Calculated properties

With RPBE//rev-vdW-DF2, we obtain for the reaction Ir(Me-amd)(CO)2* → Ir(Me-amd)(CO)* + CO* on Ir(111) precovered with 5.6 NH per nm² (1.61 nm² cell, Me-amd: N,N'-dimethylacetamidinate) (remark: the layer has a lower arrangement that the search missed; the saddle has no imaginary mode on a rigid slab; the layer rearranges into a higher form than its reference, and a lower one may exist; the search may have missed a lower arrangement of the layer; the reactant is unbound in this method, so this means little) an activation barrier from the adsorbed reactant of 0.52 eV.
With optB88-vdW//rev-vdW-DF2, we obtain for the reaction Mo(CH2CHCH2)Cp(CO)2* → Mo(CH2CCH2)Cp(CO)2* + H* on Mo(321) (remark: the same calculation in rev-vdW-DF2 missed its lab check; an adsorbate's ring lies on the surface, and has nearly left its metal; the barrier may be too low, as DFT didn't follow the whole path; the barrier may be far too high, as the path may not begin at the reactant's lowest pose) an activation barrier from the adsorbed reactant of 0.54 eV.